Computed values

Compound & Symmetry & Case & Method & Remark & Result \\
\hline
YP$_{5}$O$_{14}$ & C2/c & O$_{\mathrm{i}}$ & r2SCAN with HSE06 band edges & - & unpaired electron number in the q = +2 state 0.00; unpaired electron number in the q = +1 state 1; unpaired electron number in the q = 0 state 0.00; unpaired electron number in the q = -1 state 1; unpaired electron number in the q = -2 state 0.00 \\
SrCaNF & R3m & Li on Sr's site & r2SCAN with HSE06 band edges & further charges may be stable & unpaired electron number in the q = 0 state 1; unpaired electron number in the q = -1 state 0.00 \\
tetragonal double perovskite Sr$_{2}$GaSbO$_{6}$ & - & Li$_{\mathrm{Sr}}$ & r2SCAN with HSE06 band edges & further charges may be stable & unpaired electron number in the q = +1 state 0.00; unpaired electron number in the q = 0 state 1; unpaired electron number in the q = -1 state 0.00 \\
Sn(SO3)2 & P21/c & interstitial Li & r2SCAN with HSE06 band edges & - & unpaired electron number in the q = +1 state 0.00; unpaired electron number in the q = 0 state 1 \\